{"formula": "(AsF₃)(BF₃)", "sg": "P1̄", "xc": "r²SCAN+rVV10", "density [g cm⁻³]": 2.90, "cohesion energy [eV atom⁻¹]": 4.47}